Computed values

Calculations on the reaction O(surface) + 2 HCl(g) → 2 Cl(surface) + H2O(g) on chlorine-modified α-quartz SiO₂(0001), obtained from the bare siloxane-terminated surface by replacing 2.8 O/nm² with 2 Cl apiece (1.44 nm² cell) with RPA@PBEsol//r2SCAN+rVV10 (remark: not checked against measurements; a rebuilt layer, which a real surface needn't reach) yield a mean reaction energy between zero coverage and this coverage of 0.36 eV.
With r2SCAN-D4/SMD//B3LYP-D4, we obtain for the aqueous reaction H2O + SiH(SiH3)2(SiH2OH) → SiH2(OH)2 + SiH2(SiH3)2 (undissociated molecules at 1 mol/L in pure water, no explicit solvent) (remark: checked against only a few measurements) a ΔG at 25 °C of -101.9 kJ/mol.
With r²SCAN, we obtain for the (O_N–Oᵢ) defect complex in beta-silicon nitride (charge 0, Cs symmetry) a mean bond length d_O–Si over 2 bonds of the defect O whose shortest bond to Si is the longer of the two of 1.648 Å, a smallest bond length r(O–Si) at the defect centre of 1.630 Å and a total spin moment m_spin of 1 Bohr magnetons.
Calculations on the reaction CH3C(O)CHCCH2* → CH3C(O)CHCCH* + H* on Mo(321) with RPBE//rev-vdW-DF2 (remark: not checked against measurements) yield a ΔE of reaction with adsorbates at infinite separation of -1.26 eV.
Calculations on the gas-phase reaction SiCl2(py) → SiCl2 + pyridine (py: pyridine) with PBE0-D3(BJ) yield an interatomic distance from silicon to the nitrogen atom of the leaving ligand in the reactant of 2.015 Å, a Σ(Wiberg-Mayer bond orders) to the leaving ligand of 0.53, a relaxed force constant of the breaking bond of 107 N/m, a Q_Bader(L), L = leaving ligand, reactant geometry of 0.04 e and an electronic bond dissociation energy without fragment relaxation of 125 kJ/mol.
Calculations on the NCO⁻ + SbCl₂ fragmentation channel in DEA to gaseous SbCl₂(NCO) with PBE0-D3(BJ)//ωB97X-D3(BJ) (remark: not checked against measurements) yield a thermochemical onset at 0 K of -0.09 eV.
With HSE, we obtain for an O vacancy holding one H in amorphous InGaZnO4 (cooled at 270 K/ps) (remark: a learned potential made the glass; not checked against measurements; the RPA puts such levels lower in energy; leaves out sites that trap nothing; some of its traps are shallow in r2SCAN, and may ionise in a larger cell) a standard deviation of the (+1/-1) charge transition level over sites of 0.39 eV and a σ[ε(+1/-1)] over sites, any downhill hops included for each charge state of 0.34 eV.
Calculations on gaseous WBr2 (name: tungsten dibromide) with ωB97M-V without VV10//ωB97X-D3(BJ) yield a total dipole moment of 1.52 D.